Computed values

crystal; space group; system; method; remark; result
an interstitial N2 molecule in amorphous In-Ga-Zn oxide (In:Ga:Zn = 3:1:1); -; at a site beside a void where it rests at charge 0 as an N2 molecule, with N bonded to no metal, and N bonded to no metal, Fermi level at the conduction band minimum, against N2 gas; HSE06 (relaxed in HSE06); "a learned potential made the glass; not checked against measurements; without dispersion; one site in one model"; formation energy of the defect in the 0 charge state 1.58 eV
Ru; P63/mmc; isolated 1.07 nm thick (0001) slab, 5 atomic layers, with 7.9 H atoms/nm² adsorbed in an ordered layer on the top face, 300 K, current along [11-20]; PBEsol on rescaled r2SCAN geometries; not checked against measurements; "width-normalized ballistic conductance at ΔE_F = -0.2 eV 19.1 G₀/nm; width-normalized ballistic conductance at ΔE_F = -0.1 eV 20.9 G₀/nm; width-normalized ballistic conductance at ΔE_F = +0.1 eV 21.6 G₀/nm; width-normalized ballistic conductance at ΔE_F = +0.2 eV 21.9 G₀/nm"
the reaction TaH(Cp)* → Ta(Cp)* + H* on Si-terminated TaSi2(10-12); -; -; harmonic transition-state theory on optB88-vdW//rev-vdW-DF2; the same calculation in rev-vdW-DF2 missed its lab check on barriers; "decadic logarithm of the forward rate coefficient in s⁻¹ at 200 °C 7.6; decadic logarithm of the forward rate coefficient in s⁻¹ at 300 °C 8.6; decadic logarithm of the forward rate coefficient in s⁻¹ at 400 °C 9.4; lg(k_rev/s⁻¹) at 300 °C, site-normalised, unit coverages 9.1"
amorphous-phase InGaZnO4; -; "Zn atom (bonded to 5 O; 3.91 Å from the defect) at an O vacancy holding two H (charge 0; as two H on metals; the missing O was bonded to 3 In and 1 Ga; nearest metals Ga at 1.7 Å, In at 2.1 Å, In at 2.3 Å, In at 2.6 Å and Zn at 3.4 Å)"; r2SCAN; "not checked against measurements; a learned potential made the glass; with the core hole its sign may differ"; "Zn 1s binding energy shift without final-state effects, relative to the Zn average in the defect-free film -0.04 eV; initial-state zinc 1s core-electron binding energy minus that of the same atom without the defect -0.11 eV"
bare Cu(111); -; "surface Cu atom (bonded to 9 Cu, and to Al of the adsorbate; level with the adsorbate-free surface's top heavy atom; one of 2 alike) beside intact adsorbed AlEt3, coverage 1.14 per nm²"; RPBE ΔSCF on r2SCAN+rVV10 geometries; its lab check passed, but had no case like this; "Cu 2p3/2 core-level binding energy relative to E_F (calibrated against one experimental peak) 932.75 eV; Cu 2p3/2 BE shift from the substrate signal -0.06 eV"
surface-hydroxylated m-HfO2(-111) (2.3 OH_t and 2.3 OH_br per nm²); -; "O atom (bonded to C and Si; one of 2 alike) of intact adsorbed Si(OEt)4, coverage 0.76 per nm²"; PBEsol ΔSCF on r2SCAN+rVV10 geometries; not checked against measurements; O 1s core-level shift relative to O bonded to C and Si in gas-phase TEOS -1.19 eV
tetragonal SrTiO3; -; vacancy–vacancy complex (V_Sr–V_O), charge 0, on the O site with 2 Ti at 1.96 Å and 4 Sr at 2.67 to 2.85 Å, atom: Ti with 5 O at 1.78 to 1.97 Å, 2.1 Å from the defect; HSE06 ΔSCF on r2SCAN geometries; such values missed their lab check, which had only other elements; Ti 2p binding energy shift with respect to the pristine bulk -0.32 eV
an O vacancy with added 2 H near the interface of amorphous HfO2 on amorphous InGaZn4O7; -; 0.9 Å into the amorphous InGaZn4O7 from interface 2; HSE06; "one site in one model; the passivant doesn't stay bonded at the defect; a nearby site is lower; a lower state of another sort isn't counted; includes a wider rearrangement of the stack; this method missed its lab check"; (+4/+2) charge transition level above the a-InGaZn4O7 VBM 1.29 eV
Al(acac)(CH3)2 adsorbed on Mo(321); -; acac: acetylacetonate; detailed balance with unit sticking on rev-vdW-DF2; "this method missed its lab check on binding energies; some starts fell apart, so it may be short-lived"; "log₁₀ of the desorption rate coefficient in s⁻¹ at 200 °C -18.0; log₁₀ of the desorption rate coefficient in s⁻¹ at 300 °C -11.3; log₁₀ of the desorption rate coefficient in s⁻¹ at 400 °C -6.7"
gas-phase ion-pair production with cation rearrangement (e⁻ + CF3CH2I → CF3CH2⁺ + I⁻ + e⁻); -; parent molecule: 1,1,1-trifluoro-2-iodoethane; CCSD(T)//ωB97X-D3(BJ); not checked against measurements; E_th (thermochemical, 0 K) 8.38 eV
gaseous CuHF⁺; -; rearranged, cation of: fluorohydridocopper; ωB97M-V//ωB97X-D3(BJ); -; spin degeneracy of the electronic ground state 1
α-Al2O3; R-3c; P replacing Al, net spin 0 μB at charge 0 and 1 μB at charge -1; HISS; this method missed its lab check; "(0/1-) level relative to the valence band maximum 6.78 eV; (0/1-) level's depth below the conduction band minimum 2.66 eV"
wurtzite ZnO; P63mc; N interstitial, net spin 0 μB at charge +3 and 1 μB at charge +2; DD-r2SCAN; "the same atoms are lower as another defect; one charge is never the lowest (negative U); such barriers missed their lab check, and real ones can be far lower"; "ΔE_b for e⁻ capture (Marcus), initial charge state +3 0.10 eV; classical hole capture barrier at charge +2 from the configuration coordinate diagram 0.05 eV; Marcus hole-capture barrier, q = +2 0.05 eV"
4H-SiC; -; O–As complex (O_C–As_Si), 4H polytype, charge +2, spin 1/2, on the hexagonal site of C and the quasi-cubic site of Si, about Cs symmetry, nucleus: C with 3 Si at 1.89 to 1.90 Å and 1 As at 1.90 Å, 1.9 Å from the atom with the most spin; r2SCAN on HSE06 geometries; in a test radical the isotropic part was over 25% off the all-electron value; "¹³C Fermi contact term a 16.5 MHz; dipolar ¹³C hyperfine coupling constant T (A∥ = a_iso + 2T) 9.17 MHz"
bilayer of a-SiO2 on top of a-InGaZnO4; -; "O atom (bonded to 1 Si at 1.61 Å and 1 In at 2.00 Å with an angle of 132°; 1.8 Å from the defect's centre; 0.9 Å into the amorphous SiO2 from the interface) at an O vacancy with added 2 H (charge +2; 1.0 Å into the amorphous SiO2 from the interface) in a stack"; r2SCAN ΔSCF on HSE06 geometries; "atoms' shifts narrowly missed their lab check; one small model of the interface; includes a wider rearrangement of the stack; includes this model's interface dipole"; core-level shift (CLS) of O 1s from its mean binding energy inside the pristine (defect-free) amorphous InGaZnO4 1.37 eV
B2H6 adsorbed on bare cubic TaN(100), distorted; -; coverage 0.65 per nm², reacted: 1 of its B on 1 N and 1 Ta, 2 of its H on 1 Ta, 1 of its B on 1 Ta, rearranged, and in the adsorbate 1 B-H bond opened; r2SCAN+rVV10; "this method missed its lab check; the thin slab distorts; the surface is metastable, as it has a lower form; other products may be lower"; energy change on reactive adsorption of the gas-phase molecule (negative if exothermic) -1.91 eV
the aqueous half-reaction [WO(OH)3(H2O)2] + e⁻ ⇌ [W(OH)5(H2O)]⁻; -; -; ωB97M-V/C-PCM//B3LYP-D4 with no outer waters and a literature proton hydration energy; the same calculation in ωB97M-V/SMD missed its lab check; standard half-cell reduction potential versus SHE -1.34 V
Rh; Fm-3m; H interstitial; PBEsol; not checked against measurements; formation energy above that of the most favorable H site 0.00 eV
the gas-phase reaction RhCp(C2H4)2 + NH3 → Rh(NH2)(C2H4)2 + CpH; -; -; ωB97M-V//PBE0-D3(BJ); not checked against measurements; "298 K reaction enthalpy 208.4 kJ mol⁻¹; Δ_rG (298 K, 1 bar) 200 kJ mol⁻¹; Δ_rG (500 K, 1 bar) 193 kJ mol⁻¹; Δ_rG (700 K, 1 bar) 186 kJ mol⁻¹"
β-Si3N4(0001) with 6.0 NH2/nm² and 6.0 NH/nm²; -; "band of the wag of NH2 bonded to Hf and Si (mixed with the Si-N stretch of NH2 bonded to Hf and Si; the lower in wavenumber of 2 such; one mode per cell) at the reacting site after the step N-H* + Hf(OMe)4 → N-Hf(OMe)3* + MeOH, 1.5 nm² cell"; PBEsol; "not checked against measurements; the product may have lower forms"; IR intensity per cell with the field normal to the surface 5.1 km/mol
single-layer NbOBr2 with the NbOI2-type structure; -; at +4% strain along the halogen-bridged axis with the other axis held, relaxed from a polar start; r2SCAN+rVV10; this method missed its lab check; polar displacement of the metals along the metal-oxygen chain axis 0.109 Å
polar orthorhombic (Pca21) ZrO2 with Be on 3.12% of the cation sites and compensating vacancies on 1.56% of the O sites; -; (001) film at +2% biaxial strain, one quasi-random Zr31BeO63 cell, single domain, axis 1 the long one and 3 along the polarization as counted from fluorite; LDA; not checked against measurements; d33,f along the film normal -9.34 pm/V
monoclinic (P21/c) HfO2 with Ba on 6.25% of the cation sites and compensating vacancies on 3.12% of the O sites; -; clamped to the polar phase's (001) plane at 0% biaxial strain, in its own lowest orientation, one quasi-random Hf30Ba2O62 cell; r2SCAN+rVV10; -; "mean q_B(Ba) 1.53 e; mean q_B(Hf) 2.71 e; mean q_B(O) -1.36 e"
gas-phase dissociative ionization e⁻ + Cu(acac)(OH2) → Cu(OH2) + acac⁺ (rearranged) + 2 e⁻; -; acac: acetylacetonato; ωB97M-V//ωB97X-D3(BJ); not checked against measurements; E_th (thermochemical, 0 K) 12.17 eV